DFT results

SnSiO4 in I-4m2
functional: r2SCAN meta-GGA
remark: doubtful: it includes the strain energy of another functional's geometry
formation energy: -2.2 eV per atom

Ag1 In2 Ni1 in No. 216
functional: r2SCAN meta-GGA
formation energy: 0.2 eV per atom

Al4 Mg1 O8 Zn1 in No. 216
functional: MACE-MPA-0+D3(BJ) (machine-learned potential)
formation energy: -3.0 eV per atom

S4 Sn1 W1 in No. 187
functional: PET-OMat-S (machine-learned potential)
remark: doubtful: it includes the strain energy of another functional's geometry
formation energy: -0.3 eV per atom

Mg1 O6 Sn5 in No. 99
functional: PBE+D3
remark: doubtful: it includes the strain energy of another functional's geometry
formation energy: -1.5 eV per atom

FeCo6 in Cmcm
functional: DFT-LDA
remark: doubtful: it includes the strain energy of another functional's geometry
formation energy: 0.2 eV per atom

Al1 Fe1 La2 O6 in No. 123
functional: DFT (PBE)
remark: doubtful: it includes the strain energy of another functional's geometry
formation energy: -3.0 eV per atom

Bi2 Sb1 Te3 in No. 156
functional: PBE+D3(BJ)
formation energy: -0.2 eV per atom

Au3 Ni5 in No. 139
functional: SevenNet-0 (machine-learned potential)
formation energy: 0.1 eV per atom

Fe2NF in R-3m
functional: DFT (PBEsol)
remark: doubtful
formation energy: -0.6 eV per atom

RbGeI3 in Pm-3m
functional: r2SCAN meta-GGA
formation energy: -1.0 eV per atom

Pb4 S1 Se2 Te1 in No. 6
functional: rev-vdW-DF2
formation energy: -0.5 eV per atom

In2Ga3Sb5 in C2
functional: DFT (PBEsol)
remark: doubtful: it includes the strain energy of another functional's geometry
formation energy: -0.1 eV per atom

MnCuZnAl in P4mm
functional: MACE-MPA-0 (machine-learned potential)
formation energy: -0.2 eV per atom

Pd1 Si1 V6 in No. 200
functional: MACE-MPA-0 (machine-learned potential)
formation energy: -0.3 eV per atom

La2ScAlO6 in P21/c
functional: MACE-MPA-0 (machine-learned potential)
formation energy: -3.6 eV per atom

C2 Mo1 Ta1 in No. 123
functional: DFT (PBE)
formation energy: -0.3 eV per atom

Al2 Sn1 in No. 58
functional: r2SCAN meta-GGA
formation energy: 0.4 eV per atom

Si3 Sn5 in No. 156
functional: MACE-MPA-0 (machine-learned potential)
formation energy: 0.2 eV per atom

Hf1 N1 in No. 186
functional: DFT (PBEsol)
formation energy: -1.4 eV per atom
experiment: Hf1 N1 (B1, Fm-3m): formation enthalpy -88.2 kcal/mol (298 K)

monoclinic HfO₂
functional: DFT (PBE)
formation energy: -3.5 eV per atom
experiment: formation enthalpy -1144.7 kJ/mol (monoclinic, 298 K)

Hf1 O6 Pb2 Ti1 in No. 44
functional: LAK
formation energy: -2.8 eV per atom

Fe6 Mn1 Pt1 in No. 123
functional: DFT (PBEsol)
formation energy: 0.0 eV per atom

Ba1 Hf1 Pt2 in No. 38
functional: vdW-DF-C09
remark: doubtful: it relaxed to a cell whose proportions differ from the given one's by over 8%
formation energy: -0.6 eV per atom

C5 Nb1 Ta4 in No. 166
functional: SevenNet-0 (machine-learned potential)
formation energy: -0.6 eV per atom

PbGe11 in P3m1
functional: PET-OMAD-S (machine-learned potential)
formation energy: 0.1 eV per atom

Hg1 S1 Se1 Zn1 in No. 160
functional: DFT (PBEsol)
formation energy: -0.4 eV per atom

Ge1 O4 Si1 in No. 4
functional: DFT (PBE)
formation energy: -2.2 eV per atom

Co2 Ge2 Ni1 Si1 in No. 156
functional: DFT (PBE)
remark: doubtful: it includes the strain energy of another functional's geometry
formation energy: -0.1 eV per atom

La1 O6 Sc1 Ti2 in No. 8
functional: DFT (PBEsol)
formation energy: -3.1 eV per atom

F1 P1 W1 in No. 187
functional: DFT-LDA
remark: doubtful: it includes the strain energy of another functional's geometry
formation energy: -0.5 eV per atom

C1 Ti2 in No. 166
functional: DFT (PBE)
formation energy: -0.7 eV per atom